Calculated properties

r²SCAN+D3(BJ) predicts that monoclinic MoReS4 (P2_1/m, monoclinic) (external pressure of 2 GPa) has a mean density of states in a window of roughly ±0.4 eV centred on EF of 0.269 states/eV per atom.
DFT-PBEsol predicts that trigonal In4Ga2N3As3 (P3m1, trigonal) has a mean density of states in a window of roughly ±0.4 eV centred on EF of 0.159 states/eV per atom.
r²SCAN+rVV10 gives WVSSe2Te (P3m1) a mean density of states in a window of roughly ±0.4 eV centred on EF of 0.288 states/eV per atom, an electron spin polarization in an energy window around EF of 6.69 % and a highest spin magnetic moment among all atomic sites of 1.193 μB.
optB88-vdW gives V4MnMo3 (P4/mmm) (P4/mmm order with 33% unlike pairs) a mean density of states in a window of roughly ±0.4 eV centred on EF of 0.713 states/eV per atom.
BEEF-vdW predicts that FeRu2 (P21/m) has a mean density of states in a window of roughly ±0.4 eV centred on EF of 1.183 states/eV per atom and a highest spin magnetic moment among all atomic sites of 1.842 μB.
DFT-r2SCAN gives cubic Cu3AuTe2 (I4_132, cubic) a mean density of states in a window of roughly ±0.4 eV centred on EF of 0.226 states/eV per atom.
DFT-r2SCAN gives cubic quadruple perovskite SrMn7O12 (-3% equibiaxial strain in (001)) (remark: doubtful: two programs disagree under PBEsol) a mean density of states in a window of roughly ±0.4 eV centred on EF of 0.149 states/eV per atom.
DFT-PBEsol predicts that CaFeRhP2 (C2) (remark: doubtful: it relaxed to a cell whose proportions differ from the given one's by over 8%) has a mean density of states in a window of roughly ±0.4 eV centred on EF of 0.499 states/eV per atom and an energy relative to the I-4m2 ordering of -30.92 meV atom⁻¹.
SCAN+rVV10 gives tetragonal Zr4NO (I4_1md, tetragonal) ([001] axis strained uniaxially by -2%) (remark: doubtful: the average over energy may be far from the value at the Fermi level itself, and can even change the other way) a mean density of states in a window of roughly ±0.4 eV centred on EF of 0.465 states/eV per atom.
r²SCAN-L predicts that rhombohedral Nb2Co3Zn2 (R-3m, rhombohedral) (spin-paired calculation) has a mean density of states in a window of roughly ±0.4 eV centred on EF of 0.645 states/eV per atom and a total energy with respect to the ferromagnetically initialised solution of 84.97 meV per Co atom.
rev-vdW-DF2 predicts that tetragonal Ba4Zn6TlGaSn8 (I-42m, tetragonal) has a mean density of states in a window of roughly ±0.4 eV centred on EF of 0.289 states/eV per atom.
DFT-r2SCAN predicts that In4Al2NSb5 (Pm) has a mean density of states in a window of roughly ±0.4 eV centred on EF of 0.141 states/eV per atom.
DFT-r2SCAN predicts that tetragonal FePdCu2 (I-4m2, tetragonal) (parallel (FM) spin order) has a mean density of states in a window of roughly ±0.4 eV centred on EF of 0.671 states/eV per atom, an electron spin polarization in an energy window around EF of -61.62 % and a highest spin magnetic moment among all atomic sites of 3.341 μB.
DFT-PBEsol gives NiIr2Cu21 (P2/m) a mean density of states in a window of roughly ±0.4 eV centred on EF of 0.522 states/eV per atom.
optB88-vdW gives trigonal Sn5Pb4Si3 (P3m1, trigonal) (external pressure of 0.5 GPa) a mean density of states in a window of roughly ±0.4 eV centred on EF of 0.225 states/eV per atom.
HISS predicts that Zr2TiCo2Si3 (Cmc21) (+2% biaxial strain in the (001) plane) has a mean density of states in a window of roughly ±0.4 eV centred on EF of 0.441 states/eV per atom, an E(ε) − E(0) of 14.26 meV atom⁻¹ and an average of the two in-plane principal stresses (tension taken as positive) of 7.612 GPa.
DFT-r2SCAN predicts that TiCoIrAl (P4222) (on the lattice of TiCoNiAl) has a mean density of states in a window of roughly ±0.4 eV centred on EF of 0.296 states/eV per atom, an electron spin polarization in an energy window around EF of 76.35 %, a Hill-averaged shear modulus GH of 125.5 GPa, an E_VRH of 329.2 GPa, an elastic modulus C11 of 413.1 GPa and an elastic modulus C12 of 227.4 GPa.
DFT-HSE06 gives Sn3In2Se6 (P-31m) a mean density of states in a window of roughly ±0.4 eV centred on EF of 0.141 states/eV per atom.
r²SCAN+D3(BJ) gives trigonal Sc3TeS2 (P-3m1, trigonal) (external pressure of 3 GPa) a mean density of states in a window of roughly ±0.4 eV centred on EF of 0.546 states/eV per atom.
HSE06+D3(BJ) gives orthorhombic ReMo3S8 (Imm2, orthorhombic) a mean density of states in a window of roughly ±0.4 eV centred on EF of 0.194 states/eV per atom.
DFT-PBEsol predicts that monoclinic WMoRuCo5 (C2, monoclinic) ([010] axis strained uniaxially by -2.4%) has a mean density of states in a window of roughly ±0.4 eV centred on EF of 0.906 states/eV per atom, an E(ε) − E(0) of 9.450 meV atom⁻¹ and an applied uniaxial stress (σ > 0 for tension) of -10.91 GPa.
DFT-HSE06 predicts that monoclinic Sr3Ca3Ge10 (C2, monoclinic) has a mean density of states in a window of roughly ±0.4 eV centred on EF of 0.315 states/eV per atom.
r²SCAN+D3(BJ) gives orthorhombic Mo2TaVSe8 (Pmm2, orthorhombic) a mean density of states in a window of roughly ±0.4 eV centred on EF of 0.444 states/eV per atom, an electron spin polarization in an energy window around EF of -11.80 % and a highest spin magnetic moment among all atomic sites of 0.911 μB.
DFT-PBEsol predicts that monoclinic Cu4SiGeTe6 (Cm, monoclinic) (-0.8% equibiaxial strain in (100)) has a mean density of states in a window of roughly ±0.4 eV centred on EF of 0.223 states/eV per atom, an E(ε) − E(0) of 1.138 meV atom⁻¹ and an average of the two in-plane principal stresses (tension taken as positive) of -0.924 GPa.